V_{Ir}⁰ (site 1 of 2) in intermetallic Mg₂Ir₃Zn₃ [Amm2] (24 atoms per supercell, pure elements as reference) was studied in r²SCAN-L (remark: doubtful: it includes the strain energy of another functional's geometry), where its energy of formation equals 0.9 eV.

Within r²SCAN+D3(BJ), V_{Se}⁰ (site 3 of 4) in Hf₃PtS₄Se₄ [Cm] (24 atoms per supercell, pure elements as reference) is found to have an energy of formation of 1.9 eV.

Within DFT-PBEsol, v_{V}⁰ in orthorhombic PVO₄ [Cmcm] (36 atoms per supercell, pure elements as reference) (remark: not the ground state) is found to have an energy of formation of 3.6 eV.

Within DFT-PBEsol, v_{Si}⁰ (site 4 of 6) in vanadium molybdenum platinum silicide (VMoPt₄Si₆) [Pm] (24 atoms per supercell, pure elements as reference) is found to have an energy of formation of 3.1 eV.

V_{B}⁰ in InBPAs [Pmm2] (32 atoms per supercell, pure elements as reference) was studied in DFT-r2SCAN, where its energy of formation equals 0.1 eV.

Within DFT-PBEsol, V_{Si}⁰ in Sr₂MnSi₂O₇ melilite (48 atoms per supercell, pure elements as reference) is found to have an energy of formation of 8.1 eV.

V_{Y}⁰ (site 1 of 3) in intermetallic Y₅Pd₄Ga [P4/mmm] (40 atoms per supercell, pure elements as reference) was studied in SG4 (remark: doubtful: it includes the strain energy of another functional's geometry), where its energy of formation equals 2.7 eV.

Zrᵢ⁰ in ordered Hf₀.₇₅Zr₀.₂₅O₂ [Pmm2] (24 atoms per supercell, pure elements as reference) was studied in DFT-PBEsol, where its energy of formation equals 3.2 eV.

Within r²SCAN+D3(BJ)-ATM, a neutral He interstitial in LuCuO2 [P63/mmc] (32-atom cell, from the pure elements) is found to have an energy of formation of 0.7 eV.

Ga_{La}⁰ in intermetallic SrLaGa₂ [P1̄] (32 atoms per supercell, pure elements as reference) was studied in DFT-r2SCAN, where its energy of formation equals 1.7 eV.

A neutral Mg vacancy (next to 2 S and 2 Se) in Mg3Pb3S4Se2 [C2] (36-atom cell, from the pure elements) was studied in DFT-HSE06 (remark: doubtful: it includes the strain energy of another functional's geometry), where its energy of formation equals 4.0 eV.

A neutral Si vacancy (site 3 of 4) in Sn2Si4C3Ge3 [Pm] (24-atom cell, from the pure elements) was studied in DFT-r2SCAN, where its energy of formation equals 0.0 eV.

V_{La}⁰ in magnesium lanthanum oxide (MgLa₃O) [Pm3̄m] (40 atoms per supercell, pure elements as reference) was studied in vdW-DF2 (remark: doubtful: it includes the strain energy of another functional's geometry), where its energy of formation equals 1.0 eV.

V_{Sn}⁰ in cesium tin mercury bromide (Cs₂SnHgBr₆) [Fm3̄m] (40 atoms per supercell, pure elements as reference) was studied in r²SCAN+D3(BJ) (remark: doubtful), where its energy of formation equals 1.0 eV.

V_{Fe}⁰ in intermetallic Fe₃PtNi₄ [R3̄m] (32 atoms per supercell, pure elements as reference) was studied in DFT-PBEsol, where its energy of formation equals 1.6 eV.

Within DFT-HSE06, a neutral O vacancy (site 4 of 5) in La3Ti4O12 [Amm2] (38-atom cell, from the pure elements) (remark: doubtful: it includes the strain energy of another functional's geometry) is found to have an energy of formation of 6.3 eV.